DFT results

[HSE] zirconium copper germanide (ZrCuGe) (Pnma, #62), r²SCAN meta-GGA geometry, axes labelled c, a, b from longest to shortest: ⟨v_F⟩ = 4.85 ×10⁵ m/s
[HSE] Nb5Ga13 intermetallic (Cmmm, #65), r2SCAN-relaxed structure, c < a < b: ⟨v_F⟩ = 5.26 ×10⁵ m/s
[HSE] Sc4Ru7Ge6 (Im-3m), r2SCAN structure: ⟨v_F⟩ = 3.26 ×10⁵ m/s
[r²SCAN] palladium zinc selenide (Pd5ZnSe) (P4/mmm, #123), crystal structure from r2SCAN: ⟨v_F⟩ = 5.15 ×10⁵ m/s
[HSE] calcium rhodium boride (CaRh3B2) (P6/mmm, #191), crystal structure from r2SCAN: ⟨v_F⟩ = 7.95 ×10⁵ m/s
[r2SCAN + SOC] alpha-Ta5Si3 (I4/mcm), r2SCAN structure: ⟨v_F⟩ = 4.86 ×10⁵ m/s
[GGA-PBEsol] rubidium lanthanum niobium oxide (Rb2LaNb2O7) (Cmcm, #63), r2SCAN-optimized geometry, lattice parameters a > b > c: ⟨v_F⟩ = 5.51 ×10⁵ m/s
[HSE] strontium nitride (Sr2N) (R-3m, #166), crystal structure from r2SCAN (remark: without dispersion, so weakly bound layers or chains may lie too far apart): ⟨v_F⟩ = 6.04 ×10⁵ m/s
[GGA-PBEsol] L21 Ni2SnTi, crystal structure from r2SCAN (remark: the lattice has imaginary phonons at 295 K in one or more functionals): ⟨v_F⟩ = 3.45 ×10⁵ m/s
[r²SCAN] Nb6Zn7 (R-3m), r2SCAN structure: ⟨v_F⟩ = 3.43 ×10⁵ m/s
[r²SCAN] MgPd2 intermetallic (Pnma, #62), r²SCAN meta-GGA geometry, axes labelled c, a, b from longest to shortest: ⟨v_F⟩ = 8.08 ×10⁵ m/s
[r²SCAN] H-phase AlNTi2, crystal structure from r2SCAN: ⟨v_F⟩ = 4.33 ×10⁵ m/s
[HSE] platinum silver phosphide (Pt5AgP) (P4/mmm, #123), crystal structure from r2SCAN (remark: the lattice has imaginary phonons at 295 K in one or more functionals): ⟨v_F⟩ = 6.74 ×10⁵ m/s
[LAK] PdCu4 intermetallic (P4_2/m, #84), crystal structure from r2SCAN: ⟨v_F⟩ = 8.51 ×10⁵ m/s
[LAK] cesium silver gold chloride (Cs2AgAuCl6) (Fm-3m, #225), crystal structure from r2SCAN (remark: without dispersion, so weakly bound layers or chains may lie too far apart): ⟨v_F⟩ = 5.90 ×10⁵ m/s
[HSE] Mg2Rh intermetallic (I4/mmm, #139), crystal structure from r2SCAN: ⟨v_F⟩ = 9.74 ×10⁵ m/s
[r²SCAN] zirconium ruthenium carbide (ZrRu3C) (Pm-3m, #221), crystal structure from r2SCAN: ⟨v_F⟩ = 5.86 ×10⁵ m/s
[LAK] B27 SiTi, crystal structure from r²SCAN, cell edges b, c, a in order of increasing length: ⟨v_F⟩ = 4.05 ×10⁵ m/s
[HSE] A15 AlMo3, crystal structure from r2SCAN: ⟨v_F⟩ = 5.95 ×10⁵ m/s
[r²SCAN] calcium cadmium germanide (CaCdGe) (P-62m, #189), crystal structure from r2SCAN (remark: its Fermi surface is small, so slight doping could change this greatly): ⟨v_F⟩ = 4.89 ×10⁵ m/s
[r²SCAN] La2Ru3Ge5 (Ibam), r2SCAN structure, axes c < a < b: ⟨v_F⟩ = 3.53 ×10⁵ m/s
[r2SCAN + SOC] Zr2Ni7 intermetallic (C2/m, #12), r2SCAN-relaxed structure, a < c < b: ⟨v_F⟩ = 2.81 ×10⁵ m/s
[GGA-PBEsol] filled skutterudite LaRu4Sb12, crystal structure from r2SCAN: ⟨v_F⟩ = 2.65 ×10⁵ m/s
[HSE] lanthanum gold antimonide (LaAuSb2) (P4/nmm, #129), crystal structure from r2SCAN (remark: without dispersion, so weakly bound layers or chains may lie too far apart): ⟨v_F⟩ = 12.0 ×10⁵ m/s
[LAK] niobium platinum silicide (NbPtSi) (Pnma, #62), r²SCAN meta-GGA geometry, axes labelled c, a, b from longest to shortest: ⟨v_F⟩ = 3.43 ×10⁵ m/s
[HSE] D019 Ir3W, crystal structure from r2SCAN: ⟨v_F⟩ = 6.05 ×10⁵ m/s
[LAK] Pt5AgSi (P4/mmm), r2SCAN structure: ⟨v_F⟩ = 6.30 ×10⁵ m/s
[GGA-PBEsol] Heusler Ni2ScSn, crystal structure from r2SCAN: ⟨v_F⟩ = 3.97 ×10⁵ m/s
[HSE] Mg5Ga2 intermetallic (Ibam, #72), r2SCAN-relaxed structure, c < a < b: ⟨v_F⟩ = 8.97 ×10⁵ m/s
[LAK] lithium palladium hydride (LiPdH) (P4/mmm, #123), crystal structure from r2SCAN: ⟨v_F⟩ = 10.3 ×10⁵ m/s
[LAK] strontium aluminum hydride (SrAl2H2) (P-3m1, #164), crystal structure from r2SCAN (remark: its Fermi surface is small, so slight doping could change this greatly): ⟨v_F⟩ = 4.90 ×10⁵ m/s
[GGA-PBEsol] CuAuSn intermetallic (I4/mmm, #139), crystal structure from r2SCAN: ⟨v_F⟩ = 11.2 ×10⁵ m/s